DFT results

Calculations on a Zn atom occupying a Ni lattice site (Zn_Ni) in Fe₂Ni [Immm, orthorhombic] (1 in every 9 substituted) with PET-OMat-S (machine-learned potential) yield a substitution energy E_sub of 0.16 eV.
With rev-vdW-DF2, we obtain for Sn substituting for In (site 2 of 3) in In3GaSbBi3 [Pmm2] (8.33% Sn) an a-axis lattice constant of 4.903 Å, a b of 4.865 Å, a c-axis lattice parameter of 9.759 Å, a mean distance between the dopant and its 12 nearest neighbours of 3.517 Å and a relative change in volume per atom of 0.503 %.
Calculations on ordered In₀.₅Ga₀.₅As₀.₅Sb₀.₅ (112̄0) [P3m1, trigonal] (8.7 Å thick film) with PBE yield a surface energy σ of 0.23 J m⁻².
Calculations on B32 CdLi (111) (15.5 Å thick film) with WC yield a near-Fermi-level density of states (DOS, window half-width ≈ 0.2 eV) of 0.365 states/eV per atom.
With SevenNet-l3i5 (machine-learned potential), we obtain for CrNiTe₂ [Imm2, orthorhombic] (remark: without LO-TO splitting) a highest optical phonon frequency at Γ of 209 cm^-1.
With MACE-MPA-0 (machine-learned potential), we obtain for a neutral Pd-on-P antisite (Pd_P) in AsBaPPd₂ [P4/mmm, tetragonal] (30-atom host supercell, chemical potentials taken from the elemental phases) a formation energy of 0.62 eV.
With PBE, we obtain for rutile F₂Mg (101) (7.7 Å thick film) a surface energy σ of 0.72 J m⁻².
With LDA, we obtain for Au substituting for Ag in AgAl3 [C2/m] (1 in 9) (remark: doubtful: it includes the strain energy of another functional's geometry) a substitution energy E_sub of -0.48 eV.
Calculations on NiPd (001) [Pmmn, orthorhombic] (5.4 Å thick film) with SevenNet-0 (machine-learned potential) yield a surface energy σ of 1.46 J m⁻².
With LDA, we obtain for TaV2W3 [Cmmm] a bulk modulus B0 of 274 GPa.
With GFN1-xTB (tight binding), we obtain for ordered Al₀.₆₂₅Ga₀.₃₇₅P₀.₁₂₅As₀.₈₇₅ [Cm, monoclinic] a Hill shear modulus of 29.93 GPa, a Hill-averaged Young's modulus of 77.62 GPa, a Γ-point frequency of the computational cell's topmost phonon branch of 395.8 cm^-1, an energy of mixing ΔE_mix (reference states: Ga₈PAs₇ and Al₈PAs₇, both in space group Cm) of -28.71 meV atom⁻¹, a Poisson's ratio (Voigt–Reuss–Hill average) of 0.297 and an empirical-model Hv of 4.519 GPa.
Calculations on Ag₃Au₂Eu [Cmmm, orthorhombic] with MACE-MPA-0 (machine-learned potential) yield a transverse acoustic velocity vT in polycrystalline form of 1.559 km/s and a θD from elastic constants of 186.3 K.
With r²SCAN, we obtain for a (001) slab of moganite (O₂Si) (10.3 Å thick film) a surface energy σ of 2.38 J m⁻². Experiment gives O2Si (phase not stated) a mean surface energy of 0.287 J/m².
Calculations on La₄N₂S₃ [Pnnm, orthorhombic] with PBE yield a volume per atom of 24.1 A^3/atom.
Calculations on Cl₆LuY [C2, monoclinic] with PBE+D3(BJ) yield a hole effective mass mh* harmonically averaged over directions of 1.477 mₑ, a Hill shear modulus of 5.83 GPa, a Hill-averaged Young's modulus of 15.10 GPa, a Γ-point frequency of the computational cell's topmost phonon branch of 262.1 cm^-1 and an energy of mixing ΔE_mix (reference states: YCl₃ and LuCl₃, both in space group C2/m) of 0.115 meV atom⁻¹.
Calculations on the (11-20) surface of Si2GeSn [P3m1] (8.2 Å film, hydrogen-capped) with PBE yield a surface energy referenced to the bulk and molecular H₂ of 0.196 J m⁻².
With HSE06, we obtain for a sheet of tetradymite-type Sb2SeTe2 [R-3m] (3 layers) an E_vac − E_CBM of 4.33 eV.
With r²SCAN, we obtain for a neutral Ga vacancy defect (Vac_Ga) (site 3 of 4) in ordered Ga₀.₈Al₀.₂P₀.₈As₀.₂ [Cm, monoclinic] (30-atom host supercell, chemical potentials taken from the elemental phases) a formation energy of 4.93 eV.
Calculations on a two-dimensional crystal of ordered W₀.₅Mo₀.₅Se₂ with HSE03 yield an E_vac − E_CBM of 3.61 eV.
With PBE, we obtain for Sb substituting for Nb in NbMoCN [P3m1] (1 in 9) a near-Fermi-level density of states (DOS, window half-width ≈ 0.4 eV) of 0.349 states/eV per atom.
With LDA, we obtain for a Si atom occupying a N lattice site (Si_N) (site 4 of 8) in ordered Ga₀.₁₂₅Al₀.₈₇₅N [Cm, monoclinic] (dopant: Si, 6.25%) an a-axis lattice constant of 21.17 Å, a b of 3.141 Å, a c-axis lattice parameter of 5.437 Å, a mean distance between the dopant and its 4 nearest neighbours of 2.225 Å and a relative change in volume per atom of 5.224 %.
Calculations on ordered ZnS₀.₆Se₀.₄ (112̄0) [R3m, rhombohedral] (3.9 Å thick film) with PBE yield a calculated minimum direct energy gap of 2.755 eV.
With PBEsol, we obtain for AlN₃ScY [Imm2, orthorhombic] a calculated VBM–CBM gap of 0.46 eV.
With SevenNet-l3i5 (machine-learned potential), we obtain for Hf₄O₂₀S₃Te [Pm, monoclinic] a Γ-point frequency of the computational cell's topmost phonon branch of 1124 cm^-1 and an energy of mixing ΔE_mix (reference states: HfSO₅ and HfTeO₅, both in space group Pnma) of 10.03 meV atom⁻¹.
With HSE06@PBE, we obtain for InO₆PSr₂ (110) [Fm3̄m, cubic] (10.9 Å thick film) a calculated VBM–CBM gap of 1.82 eV.
With MACE-MPA-0 (machine-learned potential), we obtain for MnO₄V [P2₁/c, monoclinic] a frequency of the lowest Γ-point optical mode (negative values denote imaginary frequencies) of -189.1 cm^-1.
Calculations on orthorhombic perovskite AlO₃Sc (001) (4.9 Å thick film) with PBEsol yield an E_vac − E_CBM of 2.82 eV.
Calculations on a neutral Ca vacancy defect (Vac_Ca) in calcite CCaO₃ [R3̄c, rhombohedral] (40-atom host supercell, chemical potentials taken from the elemental phases) with PBEsol yield a formation energy of 9.96 eV.
With HSE06@PBE, we obtain for CHfK₄S₆ (010) [Imm2, orthorhombic] (11.3 Å thick film) an ionisation energy of 5.54 eV.
With LDA, we obtain for a sheet of Nb4Te3SSe4 a mean distance to the closest neighbouring atom of 2.566 Å, a z_max − z_min of the atomic positions of 3.557 Å, an a-axis lattice constant of 6.865 Å, a mean nearest-neighbour (NN) distance of sulfur for a coordination number of 3 of 2.419 Å and a mean nearest-neighbour (NN) distance of tellurium for a coordination number of 3 of 2.769 Å.
Calculations on a thin (001)-oriented layer of HfSi₆Ta₂ (film thickness ca. 13 Å, {0001} surface in the underlying hexagonal setting, Sn substitution at the outermost Si positions) with PBEsol yield a work function φ of 4.01 eV.
With LDA, we obtain for rhombohedral Bi (0001) [R3̄m, rhombohedral] (15.5 Å thick film) a near-Fermi-level density of states (DOS, window half-width ≈ 0.2 eV) of 0.133 states/eV per atom.